Calculated properties

r²SCAN predicts that In2GaAl3As6 in P3m1 has a cell volume per atom of 24.7 Å^3/atom.